| compound | space group | method | result |
|---|---|---|---|
| trigonal AcTc2O8I | P-3m1, No. 164 | r²SCAN | I-site V_zz 16.8 ×10²¹ V/m²; η_Q(I) 0.00; I quadrupolar coupling constant C_Q (absolute value) 279 MHz; max. NQR freq. (I) 83.7 MHz |
| monoclinic La3RhNTe | P21/m, No. 11 | r2SCAN+rVV10 | Te-site V_zz 6.87 ×10²¹ V/m²; η_Q(Te) 0.19 |
| tetragonal FeRh5Zn2 | I4/mmm, No. 139 | r²SCAN | Fe-site V_zz -1.58 ×10²¹ V/m²; η_Q(Fe) 0.00; Zn-site V_zz -1.24 ×10²¹ V/m²; η_Q(Zn) 0.00; Zn quadrupolar coupling constant C_Q (absolute value) 3.66 MHz; max. NQR freq. (Zn) 1.10 MHz |
| Sc3Ni2IrSn3 | P-62m | r²SCAN | Sc-site V_zz 0.93 ×10²¹ V/m²; η_Q(Sc) 0.68; Sc quadrupolar coupling constant C_Q (absolute value) 4.97 MHz; max. NQR freq. (Sc) 1.01 MHz; Ni-site V_zz 5.31 ×10²¹ V/m²; η_Q(Ni) 0.00 |
| BaDy2NiO5 | Immm | r2SCAN+U | Ba-site V_zz -11.0 ×10²¹ V/m²; η_Q(Ba) 0.76; Ba quadrupolar coupling constant C_Q (absolute value) 62.9 MHz; max. NQR freq. (Ba) 34.4 MHz; Ni-site V_zz -13.3 ×10²¹ V/m²; η_Q(Ni) 0.04 |
| tetragonal ScPt2In7 | I4/mmm, No. 139 | r²SCAN | Sc-site V_zz -1.01 ×10²¹ V/m²; η_Q(Sc) 0.00; Sc quadrupolar coupling constant C_Q (absolute value) 5.37 MHz; max. NQR freq. (Sc) 1.15 MHz |
| Nb3AlC2 | P63/mmc | r²SCAN | Al-site V_zz -4.10 ×10²¹ V/m²; η_Q(Al) 0.00; Al quadrupolar coupling constant C_Q (absolute value) 14.5 MHz; max. NQR freq. (Al) 4.36 MHz; C-site V_zz -0.17 ×10²¹ V/m²; η_Q(C) 0.00 |
| steedeite (NaMn2H2Si3BO11) | - | r2SCAN+U | Na-site V_zz -1.12 ×10²¹ V/m²; η_Q(Na) 0.77; Na quadrupolar coupling constant C_Q (absolute value) 2.82 MHz; max. NQR freq. (Na) 1.55 MHz; B-site V_zz -0.133 ×10²¹ V/m²; η_Q(B) 0.39 |
| orthorhombic Rb8Sb2S | Immm, No. 71 | r2SCAN+rVV10 | Sb-site V_zz -5.98 ×10²¹ V/m²; η_Q(Sb) 0.53; Sb quadrupolar coupling constant C_Q (absolute value) 78.5 MHz; max. NQR freq. (Sb) 22.4 MHz; S-site V_zz 3.41 ×10²¹ V/m²; η_Q(S) 0.03 |
| Mg3Pd2In2 | R-3m | r²SCAN | Pd-site V_zz 3.82 ×10²¹ V/m²; η_Q(Pd) 0.00; Pd quadrupolar coupling constant C_Q (absolute value) 61.0 MHz; max. NQR freq. (Pd) 18.3 MHz; In-site V_zz 14.6 ×10²¹ V/m²; η_Q(In) 0.00 |
| monoclinic NaAlP | C2/m, No. 12 | r²SCAN | Na-site V_zz 0.54 ×10²¹ V/m²; η_Q(Na) 0.86; Na quadrupolar coupling constant C_Q (absolute value) 1.35 MHz; max. NQR freq. (Na) 0.754 MHz; Al-site V_zz -2.42 ×10²¹ V/m²; η_Q(Al) 0.34 |
| Eu2IrGa3 | P63/mmc | r²SCAN | Eu-site V_zz 11.2 ×10²¹ V/m²; η_Q(Eu) 0.05; Eu quadrupolar coupling constant C_Q (absolute value) 246 MHz; max. NQR freq. (Eu) 73.6 MHz; Ga-site V_zz -8.47 ×10²¹ V/m²; η_Q(Ga) 0.06 |
| orthorhombic Pd3V2S8 | Pbam, No. 55 | r²SCAN | V-site V_zz -4.20 ×10²¹ V/m²; η_Q(V) 0.64; V quadrupolar coupling constant C_Q (absolute value) 5.28 MHz; max. NQR freq. (V) 1.08 MHz |
| tetragonal BaCoGa6 | P4/mmm, No. 123 | r²SCAN | Ba-site V_zz 2.20 ×10²¹ V/m²; η_Q(Ba) 0.00; Ba quadrupolar coupling constant C_Q (absolute value) 12.5 MHz; max. NQR freq. (Ba) 6.27 MHz; Co-site V_zz 8.67 ×10²¹ V/m²; η_Q(Co) 0.00 |
| SrSc2Ni9 | R-3m | r²SCAN | Sr-site V_zz 4.11 ×10²¹ V/m²; η_Q(Sr) 0.00; Sr quadrupolar coupling constant C_Q (absolute value) 30.3 MHz; max. NQR freq. (Sr) 5.06 MHz; Sc-site V_zz 0.90 ×10²¹ V/m²; η_Q(Sc) 0.00 |
| orthorhombic SrPtCu2 | Pmmn, No. 59 | r²SCAN | Sr-site V_zz -5.28 ×10²¹ V/m²; η_Q(Sr) 0.79; Sr quadrupolar coupling constant C_Q (absolute value) 38.9 MHz; max. NQR freq. (Sr) 6.15 MHz; Cu-site V_zz 6.18 ×10²¹ V/m²; η_Q(Cu) 0.06 |
| La6Au5Ge | Immm | r²SCAN | Ge-site V_zz -1.13 ×10²¹ V/m²; η_Q(Ge) 0.45; Ge quadrupolar coupling constant C_Q (absolute value) 5.35 MHz; max. NQR freq. (Ge) 0.878 MHz |
| trigonal Hf3TaAl2C2 | P3m1, No. 156 | r²SCAN | Ta-site V_zz 0.57 ×10²¹ V/m²; η_Q(Ta) 0.00; Ta quadrupolar coupling constant C_Q (absolute value) 43.7 MHz; max. NQR freq. (Ta) 9.37 MHz |
| Ba3Pd3Ge | Cmcm | r²SCAN | Ge-site V_zz -2.79 ×10²¹ V/m²; η_Q(Ge) 0.68; Ge quadrupolar coupling constant C_Q (absolute value) 13.2 MHz; max. NQR freq. (Ge) 2.12 MHz |
| orthorhombic Na2Pd3S4 | Fddd, No. 70 | r²SCAN | Na-site V_zz 0.33 ×10²¹ V/m²; η_Q(Na) 0.97; Na quadrupolar coupling constant C_Q (absolute value) 0.823 MHz; max. NQR freq. (Na) 0.472 MHz; S-site V_zz -2.54 ×10²¹ V/m²; η_Q(S) 0.64 |
| orthorhombic U2ZrS5 | Pnma, No. 62 | r²SCAN | Zr-site V_zz -5.02 ×10²¹ V/m²; η_Q(Zr) 0.70; Zr quadrupolar coupling constant C_Q (absolute value) 21.4 MHz; max. NQR freq. (Zr) 5.94 MHz |
| trigonal CaCd2As2 | P-3m1, No. 164 | r²SCAN | As-site V_zz 0.70 ×10²¹ V/m²; η_Q(As) 0.00; As quadrupolar coupling constant C_Q (absolute value) 5.24 MHz; max. NQR freq. (As) 2.62 MHz |
| tetragonal HfCuZn4 | P4/mmm, No. 123 | r²SCAN | Hf-site V_zz 9.86 ×10²¹ V/m²; η_Q(Hf) 0.00; Hf quadrupolar coupling constant C_Q (absolute value) 804 MHz; max. NQR freq. (Hf) 172 MHz; Cu-site V_zz -0.03 ×10²¹ V/m² |
| Ta4C2AsP | P-6m2 | r²SCAN | P-site V_zz -0.59 ×10²¹ V/m²; η_Q(P) 0.00 |
| LaZn2Ge2 | P4/nmm | r²SCAN | La-site V_zz 2.33 ×10²¹ V/m²; η_Q(La) 0.00; La quadrupolar coupling constant C_Q (absolute value) 11.6 MHz; max. NQR freq. (La) 2.49 MHz |
| monoclinic Cs2HAsO4·2H2O | P21/c, No. 14 | r²SCAN | As-site V_zz 10.2 ×10²¹ V/m²; η_Q(As) 0.07; As quadrupolar coupling constant C_Q (absolute value) 76.5 MHz; max. NQR freq. (As) 38.3 MHz |
| trigonal CrTiTaO6 | P-31c, No. 163 | r2SCAN+U | Cr-site V_zz 0.40 ×10²¹ V/m²; η_Q(Cr) 0.00; Cr quadrupolar coupling constant C_Q (absolute value) 1.44 MHz; max. NQR freq. (Cr) 0.721 MHz; Ti-site V_zz 1.63 ×10²¹ V/m²; η_Q(Ti) 0.00 |
| orthorhombic Ac3SbN2 | Cmcm, No. 63 | r2SCAN+rVV10 | Sb-site V_zz 0.60 ×10²¹ V/m²; η_Q(Sb) 0.07; Sb quadrupolar coupling constant C_Q (absolute value) 7.88 MHz; max. NQR freq. (Sb) 2.36 MHz; N-site V_zz -0.91 ×10²¹ V/m²; η_Q(N) 0.29 |
| cubic La5Ir3In2 | I213, No. 199 | r²SCAN | In-site V_zz 6.22 ×10²¹ V/m²; η_Q(In) 0.00; In quadrupolar coupling constant C_Q (absolute value) 116 MHz; max. NQR freq. (In) 19.4 MHz |
| AgNO3 | R3m | r²SCAN | Ag-site V_zz 6.39 ×10²¹ V/m²; η_Q(Ag) 0.00; N-site V_zz -0.80 ×10²¹ V/m²; η_Q(N) 0.00; N quadrupolar coupling constant C_Q (absolute value) 0.394 MHz; max. NQR freq. (N) 0.296 MHz |
| triclinic C17H14NOP | P-1, No. 2 | r2SCAN+rVV10 | N-site V_zz -3.76 ×10²¹ V/m²; η_Q(N) 0.92; N quadrupolar coupling constant C_Q (absolute value) 1.86 MHz; max. NQR freq. (N) 1.82 MHz |
| orthorhombic BaSbO2Cl | Cmcm, No. 63 | r²SCAN | Cl-site V_zz 0.51 ×10²¹ V/m²; η_Q(Cl) 0.40; Cl quadrupolar coupling constant C_Q (absolute value) 0.998 MHz; max. NQR freq. (Cl) 0.512 MHz |